Simulation summary

compound; symmetry; theory; E_f [eV/atom]; experimental value
Cs₃SbO₄; I-43m, cubic; r2SCAN+rVV10; -1.66; -
Y2CuO2; I4/mmm; r²SCAN; -2.50; -
CsMo3S3; P63/m; PBE; -0.85; -
Au₃NaRb₂Sb₂; R-3m, rhombohedral; r2SCAN+rVV10; -0.39; -
AlBrCl4; P2/c; rev-vdW-DF2; -1.16; -
HfF4; C2/c; r²SCAN; -4.07; formation enthalpy = -461.4 kcal/mol (monoclinic, 298 K)
GaNiNb; Cmcm, orthorhombic; r²SCAN; -0.42; -
La2ThO4F2; P-3m1; r²SCAN; -4.16; -
Hf₂Pb₃O₇; Fmm2, orthorhombic; HSE06; -2.26; -
NaHgSb; Pnma; r2SCAN+rVV10; -0.25; -
LaAuSiH; P3m1; PBEsol; -0.75; -
BiLaI₂F; P3m1, trigonal; r²SCAN; -2.16; -
In₂C₃N₆; C2/m, monoclinic; r²SCAN; -0.02; -
CABB (Cs₂AgBiBr₆); I4/m, tetragonal; r2SCAN+rVV10; -1.30; -
Ag₂Li₄Te₃; P-3m1, trigonal; PBEsol; -0.68; -
Cd₅Cu₃Cs₄Sb₁₅; R3, rhombohedral; r2SCAN+rVV10; -0.28; -
Al₃Pt₂La; P6/mmm, hexagonal; r2SCAN+rVV10; -1.03; -
2H-copper scandium oxide; P6₃/mmc, hexagonal; r²SCAN; -2.59; -
indium titanate (In₂TiO₅); Pnma, orthorhombic; r²SCAN; -2.40; -
BeLaN₂; C2/m, monoclinic; r²SCAN; -1.12; -
ScAuSe₂; R-3m, rhombohedral; r²SCAN; -1.19; -
sodium potassium niobate (KNaNb₂O₆); Pmc2₁, orthorhombic; r²SCAN; -2.75; -
Sr2Sn3Bi3; R-3m; r²SCAN; -0.41; -
SnRh₂Dy; Fm-3m, cubic; r²SCAN; -0.84; -